First-principles data

TiSi3C4 in P3m1, -0.8% biaxial strain in the (0001) plane | GFN1-xTB (tight binding) | mean in-plane stress σ_∥ (positive = tensile): -3.442 GPa
AuIn2Sn2 in Aea2, +3% biaxial strain in the (001) plane | GGA-PBEsol | mean in-plane stress σ_∥ (positive = tensile): 0.792 GPa
Au2Cu2In3Sn in Pmm2, +2% biaxial strain in the (010) plane, other dimensions held | GGA-PBE | mean in-plane stress σ_∥ (positive = tensile): 2.604 GPa
beta-trigermanium tetranitride, +2% biaxial strain in the (0001) plane, other dimensions held | GGA-PBE | mean in-plane stress σ_∥ (positive = tensile): 7.990 GPa
ZnIn2Se4 in I-4, +2% biaxial strain in the (001) plane | GGA-PBEsol | mean in-plane stress σ_∥ (positive = tensile): 0.927 GPa
CdZnW2O8 in P2, +3% biaxial strain in the (100) plane | GGA-PBEsol | mean in-plane stress σ_∥ (positive = tensile): 5.872 GPa
TiWTe8 in P422, -2.4% biaxial strain in the (001) plane | GGA-PBEsol | mean in-plane stress σ_∥ (positive = tensile): -3.233 GPa
Cs2PbO3 in Cmcm, +3% biaxial strain in the (001) plane | GGA-PBEsol | mean in-plane stress σ_∥ (positive = tensile): 2.211 GPa